DFT-r2SCAN run on O4TeZn (space group P2/c, No. 13) finished: effective mass mn* for electrons 15° away from [101] = 0.25 mₑ, effective electron mass in the b direction = 0.27 mₑ, effective mass mn* for electrons 19° away from [10−1] = 0.33 mₑ
DFT-r2SCAN run on BBe2F2FrO3 (space group R32, No. 155) finished: electron eff. mass (ab plane) = 0.45 mₑ, effective electron mass in the c direction = 0.47 mₑ
r2SCAN+rVV10 run on NaPaRb2S4 (space group P2/m, No. 10) finished: effective electron mass in the b direction = 3.2 mₑ
DFT-r2SCAN run on O7Si2SrTi (space group Cmcm, No. 63) finished: electron effective mass me* along the a direction = 1.7 mₑ, effective electron mass in the c direction = 14 mₑ
r2SCAN+U run on strontium cobalt tungstate (space group C2/m, No. 12) finished: effective electron mass in the b direction = 0.98 mₑ, effective electron mass at 19° to the ab-plane normal = 1.9 mₑ
DFT-r2SCAN run on Be2Am2GeO7 (space group P-421m) finished: electron eff. mass (ab plane) = 8.4 mₑ
r2SCAN+rVV10 run on FeRbSe3Zr (space group P2_1/m, No. 11) finished: effective electron mass in the b direction = 0.35 mₑ, electron effective mass me* along the a direction = 3.6 mₑ, me* (⊥ ab) = 44 mₑ
r2SCAN+rVV10 run on AgBSe2 (space group P-1, No. 2) finished: effective electron mass at 7° to the a direction = 0.17 mₑ, effective electron mass at 16° to the ab-plane normal = 0.53 mₑ, conduction-band effective mass at 14° to the b direction = 1.8 mₑ
r2SCAN+rVV10 run on Tl5CmS4 (space group C2/m, No. 12) finished: effective electron mass in the b direction = 0.28 mₑ, effective electron mass at 16° to the ab-plane normal = 0.30 mₑ, effective electron mass at 16° to the a direction = 2.0 mₑ
r2SCAN+U run on MoO11P3Si (space group R-3c, No. 167) finished: electron eff. mass (ab plane) = 14 mₑ
r2SCAN+rVV10 run on KLaSe2 (space group P6_3/mmc, No. 194) finished: electron eff. mass (ab plane) = 0.71 mₑ, effective electron mass in the c direction = 0.68 mₑ
DFT-r2SCAN run on MgO3Pt (space group Cmcm, No. 63) finished: electron effective mass me* along the a direction = 0.53 mₑ, effective electron mass in the b direction = 1.6 mₑ, effective electron mass in the c direction = 10 mₑ
r2SCAN+rVV10 run on AcCs3Te6U2 (space group C2/m, No. 12) finished: effective electron mass in the b direction = 0.37 mₑ, electron effective mass me* along the a direction = 0.38 mₑ, me* (⊥ ab) = 0.61 mₑ
r2SCAN+U+rVV10 run on Fe2H2Br7 (space group P1) finished: electron effective mass at 5° from the c axis = 14 mₑ, CB effective mass me* at 15° from the a* direction = 44 mₑ
DFT-r2SCAN run on LiAm3TaO6 (space group R-3c) finished: electron eff. mass (ab plane) = 2.1 mₑ, effective electron mass in the c direction = 0.87 mₑ
r2SCAN+rVV10 run on Br4Cl2Rb2Th (space group C2/m, No. 12) finished: effective electron mass in the b direction = 35 mₑ